Within harmonic transition-state theory on optB88-vdW//rev-vdW-DF2, the reaction Al(N(CH3)2)2(Cp)* → Al(N(CH3)2)(Cp)* + N(CH3)2* on Al/Cu-terminated η2-CuAl(001) (axes b < c < a) (remark: the same calculation in rev-vdW-DF2 missed its lab check on barriers; an adsorbate's ring lies on the surface, and has nearly left its metal) is found to have a log10 of the forward rate constant in s⁻¹ (200 °C) of 6.4, a log10 of the forward rate constant in s⁻¹ (300 °C) of 8.0 and a log10 of the forward rate constant in s⁻¹ (400 °C) of 9.1.
the second transition state in the aqueous cleavage of the Si-Si bond of SiH3-SiH3 (a cluster model of silicon) by OH⁻ (4 further explicit waters, etchant at 1 mol/L, associative path; at this point: Si-Si breaks) was studied in B3LYP-D4/C-PCM, where its Si-Si distance (bond to the leaving group) equals 3.040 Å and its magnitude of the imaginary frequency equals 64 cm-1.
Within rev-vdW-DF2 on r2SCAN+rVV10 geometries, one triplet O2 molecule in Ga2O3 (amorphous) (deepest energy well in a single cell, centered 2.08 Å from the closest atom of the undisturbed matrix, with a closest O–O contact of 2.57 Å) (remark: not checked against measurements; a learned potential made the glass; the search can miss sites where the gas takes an electron or reacts) is found to have a solution energy (from the free gas, negative if bound) of 0.93 eV.
Within DFT-HSE06, an O vacancy in the near-interface region of SiO2 on strained Si0.75Ge0.25(001) (matched to Si) (2.0 Å into the amorphous SiO2 from interface 1, total charge 0, reaction: Si-Si + HCl → Si-Cl + H-Si) (remark: one path at one site in one model; may include a change elsewhere in the stack; not checked against measurements) is found to have a forward barrier of 1.06 eV, a reverse barrier of 2.42 eV and a reaction energy (final less initial state) of -1.36 eV.
Within r2SCAN molecular dynamics, the recoil ejection of O from the surface of non-crystalline HfO2 carrying OH at 6.7 nm⁻² (O sitting 3.17 Å below the top atom, 3-fold coordinated to substrate Hf, one run after a 12.65 eV kick straight out along the normal, lateral cell area 1.19 nm², 0 K) (remark: a learned potential made the glass) is found to have a magnetic moment within the O's atomic spheres (at 4.44 fs) of 0.00 μB, a magnetic moment within the O's atomic spheres (at 9.31 fs) of 0.00 μB, a magnetic moment within the O's atomic spheres (at 14.03 fs) of 0.00 μB, a magnetic moment within the O's atomic spheres (at 20.72 fs) of 0.68 μB, a magnetic moment within the O's atomic spheres (at 28.37 fs) of 0.74 μB and a magnetic moment within the O's atomic spheres (at 35.28 fs) of 1.01 μB.
Within rev-vdW-DF2//r2SCAN+rVV10, the etch reaction SnF4(s) + 2 H2(g) → SnH2F2(g) + 2 HF(g) of bulk SnF4 (I4/mmm) (remark: only r2SCAN+rVV10 has a lab check's verdict) is found to have an overall reaction energy per atom removed of 1.91 eV.
Within DFT-r2SCAN, a Zn atom (bonded to 5 O; to 4 O without the defect; 3.91 Å from the defect) at interstitial H (charge +1; as a hydroxyl; nearest metals Zn at 2.3 Å, Ga at 2.5 Å, Zn at 2.5 Å, In at 2.7 Å and Ga at 2.9 Å) in amorphous oxide with a metal composition of In:Ga:Zn = 2:1:2 (remark: such values missed their lab check; a learned potential made the glass; the sign means little, as η is near 1) is found to have a quadrupole coupling C_Q of ⁶⁷Zn of 13.8 MHz and a field-gradient asymmetry η of 0.93.
Within r2SCAN+rVV10//rev-vdW-DF2, CH3NCH2/Al-terminated Al3Ti(110) with an C precoverage of 8.6 nm⁻² (1.4 nm² surface supercell) (remark: the same calculation in rev-vdW-DF2 missed its lab check on clean surfaces; the surface itself rearranges; the layer rearranges into a lower form than its reference; the layer has a lower arrangement that the search missed; may include a further rebuilding of the surface) is found to have an adsorption energy (negative if bound) of -3.05 eV.